Simulation summary

When CaAl2SiO6 (P-1) is calculated with r²SCAN, the formation energy is -3.3 eV/atom. When CaAl2SiO6 (Ca-Al pyroxene, C2/c) is measured, the formation enthalpy is -3306.3 kJ/mol (298.15 K).
We ran HSE06 on NaSr5GeSe5 (Amm2) and found that its calculated band gap is 2.1 eV.
We ran r²SCAN on MoGaGe (No. 43) and found that its formation energy is -0.1 eV/atom.
We ran vdW-DF3-opt2 on Sb2P9 (C2/c) and found that its formation energy is 0.1 eV/atom.
When TaVC2 (No. 141) is calculated with r²SCAN, the magnetic moment is 0.0 μB/atom.
We ran r2SCAN+rVV10 on Gd2Os (No. 139) and found that its largest atomic moment is 7.11 μB, its magnetisation is 0.00 T, its size of the spin polarisation at Fermi level is 0.00 % and its lead of parallel spins over the best other order is -17 meV per magnetic atom.
We ran r²SCAN on KIr2B2 (No. 139) and found that its volume is 18 Å³/atom.
We ran r2SCAN with the RPA's correction on a neutral missing Pt atom in MoPt2-type WPt2 and found that its energy of a vacancy of Pt with the RPA's correction is 2.77 eV.